Computed values

[r²SCAN] B at the [1-210](10-13) STGB in hcp Ru (tilt axis [1-210], boundary plane (10-13)), energetically preferred site, 0.67 nm² of boundary area per solute atom: distance from the B solute to the nearest Ru atom = 2.11 Å, Bader charge of the B solute = -0.17 e, atomic volume of the B solute (Voronoi) = 9.0 Å^3